Computed values

## B-Ta₂O₅ (C2/c, monoclinic), Mn_Ta center
DD-RSH-CAM results
d_min(Mn–O), q = +2: 1.83 Å
Mn off-site displacement, q = +2: 0.22 Å
d_min(Mn–O), q = +1: 1.77 Å
Mn off-site displacement, q = +1: 0.29 Å
d_min(Mn–O), q = 0: 1.84 Å
Mn off-site displacement, q = 0: 0.22 Å

## sapphire (Al₂O₃), Mnᵢ center
DFT (r2SCAN) results
remark: this charge state isn't settled
d_min(Mn–O), q = 0: 2.06 Å